First-principles data

Within r2SCAN+rVV10, a C atom (in CO; bonded to O, and to 3 W of the surface) of reacted W(CO)6 (split into C5O5W (on W) and CO (on W)) on clean W(110) (surface coverage 0.88 nm⁻²) (remark: other products may be lower) is found to have a bond length C-O of 1.26 Å, a shortest bond length C-W (to the surface) of 1.95 Å, a longest bond length C-W (to the surface) of 2.37 Å and a height above the adsorbate-free surface's top heavy atom of 1.4 Å. Within PBE0-D3(BJ)/SMD//B3LYP-D4, the cleavage by aqueous HF of the Ge–N bond in a Ge(OH)3-NHGe(OH)3 cluster modeling the oxidized surface of germanium nitride (3 extra explicit H2O, [etchant] = 1 M, associative pathway) (remark: this method missed its lab check) is found to have a Gibbs energy of the product complex relative to the separated reactants (25 °C) of -14.2 kJ/mol. Within rev-vdW-DF2, the dissociation of adsorbed CH3CH2OH into adsorbed CH3CHOH and H on Mo(110) (remark: not checked against measurements) is found to have a reaction energy (each species adsorbed separately) of -0.47 eV. Within RPBE//r2SCAN+rVV10, the reaction NH2(surface) + HCl(g) → Cl(surface) + NH3(g) on rearranged form of α-cristobalite SiO2(101) with NH2, after replacing 2.5 NH2 per nm² by Cl (1.63 nm² surface cell) (remark: not checked against measurements; the surface is metastable, as it has a lower form) is found to have a mean reaction energy (from zero up to this coverage) of -0.36 eV and a mean reaction energy (from 1.2 per nm² up to this coverage) of -0.32 eV. Within r2SCAN-D4//ωB97X-D3(BJ), gaseous BMe2Et (name: ethyldimethylborane) (remark: this method's mean absolute error is over its lab check's limit) is found to have a vertical ionization energy of 9.87 eV. the attack of H2SO4(aq) that breaks the Si–N bond of Si(NHSiH3)2F-NHSiH3 (a cluster representing silicon nitride) (associative reaction path, 1 M etchant as a preformed complex, 3 added explicit waters) was studied in LC-ωPBE-D3(BJ)/SMD//B3LYP-D4 (remark: this method missed its lab check; the change with temperature is unreliable; another path, with a much lower barrier, may be taken instead; ωB97M-V's Si-N barriers are far below those from measured etch rates), where its log10 of the Eyring rate per bond in s⁻¹ (80 °C, 1 mol/L of preassociated etchant) equals 7.8 and its log10 of the Eyring rate per bond in s⁻¹ (160 °C, 1 mol/L of preassociated etchant) equals 7.0. A C atom (bonded to O and Ru, and to 3 Ru of the surface; one of 3 alike) of intact adsorbed tricarbonyl(2,3-dimethylbutadiene)ruthenium on bare Ru(0001) (coverage 0.99 per nm²) was studied in r2SCAN on r2SCAN+rVV10 geometries (remark: at best metastable, as a reacted form is lower), where its Bader charge of C (ground state) equals 0.43 e, its Bader charge of C (with the core hole, counting its charge) equals -0.26 e, its adsorbate's gain of Bader electrons with the core hole (which overstates the charge transfer) equals 1.07 and its range of the initial-state C 1s shifts over the like atoms (highest less lowest) equals 0.13 eV. MoO2Cl2 adsorbed on a full inhibitor layer of butylphosphonic acid (bound by BuPO3H2 + OH* → PC4H10O3* + H2O; 3.4 per nm²), less one molecule per cell, on amorphous MoO3 with 4.1 OH per nm² (a model of molybdenum's native oxide) (1.46 nm² cell, gas at 10 Pa) was studied in transition-state theory on ωB97M-V//r2SCAN+rVV10 (remark: not checked against measurements; one patch of a glass that a learned potential made; the reference layer relaxed to a lower form; with estimated vibrations), where its log10 of the equilibrium fractional coverage by the intact molecule, ignoring reactions (400 °C) equals -8.5.